First-principles data

Task: estimate the ωB97M-V/C-PCM//B3LYP-D4 with no outer waters result for the aqueous ligand exchange [MoF(H2O)5]²⁺ + F⁻ → [MoF2(H2O)4]⁺ + H2O (remark: the same calculation in ωB97M-V/SMD missed its lab check).
Answer: log10 of the complex formation constant at 25 °C 23.4

Task: estimate the PBE0-D3(BJ)/SMD//B3LYP-D4 with no outer waters result for the formation of [Ni(C6H8N3O2)(H2O)3]⁺ from [Ni(H2O)6]²⁺ and C6H8N3O2⁻ with release of 3 H2O in aqueous solution (ligand, in any protonation state: L-histidinate) (remark: the same calculation in ωB97M-V/SMD missed its lab check; the method's mean absolute error on like measurements is 8.8 log units).
Answer: log10 of the complex formation constant at 25 °C 22.9

Task: estimate the PBE0-D3(BJ)/SMD//B3LYP-D4 with 12 explicit outer waters result for the aqueous equilibrium [ZnCl2(H2O)2] + Cl⁻ ⇌ [ZnCl3(H2O)]⁻ + H2O (remark: the same calculation in ωB97M-V/SMD missed its lab check; the method's mean absolute error on like measurements is 2.2 log units).
Answer: log10 of the complex formation constant at 25 °C -2.0

Q: What does ωB97M-V/SMD//B3LYP-D4 with no outer waters give for the aqueous equilibrium [Ga(H2O)6]³⁺ + I⁻ ⇌ [GaI(H2O)5]²⁺ + H2O (remark: this method missed its lab check; the method's mean absolute error on like measurements is 8.1 log units)?
A: The log10 of the complex formation constant at 25 °C is 4.6 and the standard reaction Gibbs energy at 25 °C is -26.3 kJ/mol.